{"compound": "Ba₃In₂Ge₂", "space_group": "Immm, #71", "method": "r2SCAN", "remark": "metallic, and in good metals electrons carry most of the heat", "bulk over shear modulus": 1.61, "longitudinal sound speed [km/s]": 3.41, "transverse sound speed [km/s]": 1.99, "mean sound speed [km/s]": 2.21, "Debye temperature [K]": 202, "minimum lattice thermal conductivity [W/(m K)]": 0.39}
{"compound": "Sb₁₆Se₃", "space_group": "R-3m, #166", "method": "r²SCAN+rVV10", "remark": "metallic, and in good metals electrons carry most of the heat", "bulk over shear modulus": 1.58, "longitudinal sound speed [km/s]": 3.42, "transverse sound speed [km/s]": 2.01, "mean sound speed [km/s]": 2.22, "Debye temperature [K]": 214, "minimum lattice thermal conductivity [W/(m K)]": 0.43}
{"compound": "Ca₂Fe₂P₂N", "space_group": "C2/m, #12", "method": "r2SCAN", "bulk over shear modulus": 1.57, "longitudinal sound speed [km/s]": 6.04, "transverse sound speed [km/s]": 3.54, "mean sound speed [km/s]": 3.93, "Debye temperature [K]": 460, "minimum lattice thermal conductivity [W/(m K)]": 1.1}
{"compound": "Ta₂MnRu", "space_group": "Fm-3m, #225", "method": "r2SCAN", "remark": "metallic, and in good metals electrons carry most of the heat", "bulk over shear modulus": 2.51, "longitudinal sound speed [km/s]": 5.30, "transverse sound speed [km/s]": 2.70, "mean sound speed [km/s]": 3.03, "Debye temperature [K]": 366, "minimum lattice thermal conductivity [W/(m K)]": 0.98}